Mg on B's site in BN (F-43m) (charge +1, spin 1, about C3v symmetry, nucleus: B with 4 N at 1.51 to 1.58 Å, 1.51 Å from the atom with the most spin, mean of 3 alike) was studied in PBEsol on HSE06 geometries (remark: probably depends on the cell's size), where its isotropic ¹¹B hyperfine coupling a equals -3.46 MHz, its axial ¹¹B hyperfine coupling b (A∥ = a + 2b) equals 0.33 MHz, its quadrupole coupling eQVzz/h of ¹¹B equals -0.35 MHz and its net spin on the atom (in its Voronoi cell) equals 0.001 electrons.